Computed values

With r2SCAN+rVV10, we obtain for a (101) slab of tetragonal potassium indium selenide (KInSe2) (I-42d) a surface formation energy of 0.43 J/m2.
Calculations on monoclinic strontium bismuth oxide (Sr4BiO7) (P2_1) with Boltzmann equation in the hybrid HSE06 yield a coherence (tunnelling) conductivity normalised to total κ_L at room temperature (HSE06 + BTE) of 28.00 % and a mean relative phonon linewidth at room temperature (HSE06) of 4.8 %.
Calculations on cubic Zn4B6O13 (I-43m) (bands: hse06, direction: fastest, kelvin: 300, field: 300, length: 50, mass: 0.335, alpha: 0.47) with ensemble Monte Carlo (on r2SCAN's valleys corrected by HSE06, with an input set by hand) (remark: with an input chosen by hand) yield a drift velocity of electrons in an electric field of 300 kV/cm of 1.70 10⁷ cm/s, an electron ⟨E⟩ at 300 kV/cm of 0.103 eV, an average electron velocity over the first 50 nm at 300 kV/cm of 1.65 10⁷ cm/s and a Monte Carlo electron mobility along the field of 160 cm² V⁻¹ s⁻¹.
With full matrix elements in PBEsol, on HSE06's bands, we obtain for orthorhombic gallium aluminum nitride (Ga2AlN3) (Cmc2_1) (carriers: holes) a hole mobility μ_h (full matrix elements) of 40 cm² V⁻¹ s⁻¹.
Calculations on cubic lutetium osmium gallium antimonide (Lu3Os3Ga8Sb) (Pm-3m) (temperature: 300, mass of: Lu, mass: 45.0) with Boltzmann equation in the hybrid HSE06, with Lu's mass set to 45 yield a HSE06-BTE average phonon linewidth normalized by frequency at room temperature with mass substitution on one element of 1.95 %, a coherence fraction κ_C/κ_L at room temperature (HSE06 phonon BTE, one element's mass changed) of 8.98 %, a HSE06-BTE ratio of four-phonon to total scattering for heat-conducting modes at room temperature, with the mass of one atomic species altered of 5.1 % and a κ_L-weighted median phonon MFP at room temperature (HSE06 BTE, one element's atomic mass modified) of 26.9 nm.
With phonons alone in PBEsol, with the spins held in order, at 300 K, we obtain for Ti2NiBe3 (R-3m) an electron MFP for e-ph scattering ℓ_e-ph(300 K) of 2.9 nm and an intrinsic (phonon-limited) resistivity ρ at room temperature of 47.70 μΩ cm.
Calculations on the (001) surface of Ti3W (P21/m) with r²SCAN yield an electron work function of 3.24 eV.
Calculations on rhombohedral yttrium zirconium oxide (Y6ZrO12) (R-3) with r2SCAN+rVV10 yield a formation energy from the elements of -3.64 eV/atom.
With r²SCAN, we obtain for β-HfMo2O8 (C2/c) a calculated band-gap energy of 3.32 eV.
With G₀W₀@r2SCAN (with r2SCAN's spin-orbit coupling added), we obtain for orthorhombic Mg2GaAsN4 (Pmn2_1) a calculated direct bandgap E_g,dir (G0W0 with SOC) of 4.01 eV and a smallest vertical gap minus band gap by single-shot GW including spin-orbit effects of 0.02 eV.
With r2SCAN with spin-orbit coupling, we obtain for tetragonal Ag2HgSiTe4 (I-42m) an E_inv (r2SCAN, negative for inverted bands) of 0.15 eV.
Calculations on orthorhombic Fe-Al compound Fe5Al6 (Immm) with r2SCAN+rVV10 yield a formation energy from the elements of -0.19 eV/atom.
Calculations on triclinic Cu3MgAs4O14 (P1) (element: Cu) with harmonic phonons (r2SCAN+U, with PBEsol+U's Born charges) yield a r2SCAN+U frequency of the lowest zone-center optical mode (imaginary reported as negative) of 73 cm^-1, a highest zone-centre mode frequency from r²SCAN+U, neglecting LO–TO splitting of 975 cm^-1, a minimum phonon frequency over cell-doubling q-points calculated with r2SCAN+U (negative values indicate imaginary modes) of 49 cm^-1, a wavenumber of the largest imaginary mode at the r²SCAN+U level (written as negative, 0 if absent) of 0 cm^-1, a maximum phonon frequency ω_max calculated with r²SCAN+U of 993 cm^-1 and a ⟨ω_ph⟩ (r2SCAN+U) of 399 cm^-1.
With r2SCAN+rVV10, with independent particles, we obtain for Y4AgHg3 (I4/mmm) a film extinction coefficient at 365 nm of 2.54 and a film n at 365 nm of 2.26.
With r2SCAN+DMFT at 600 K with a fixed double counting, we obtain for cubic niobium cobalt germanide (Nb6Co16Ge7) (Fm-3m) (remark: with mostly assumed scattering) a paramagnetic-state electron thermal conductivity at 600 K from dynamical mean-field theory of 8.4 W/(m K).
With r²SCAN, we obtain for orthorhombic Mg-Ir-Al compound MgIr6Al5 (Immm) a shear modulus of 140 GPa and an E-modulus of 352 GPa.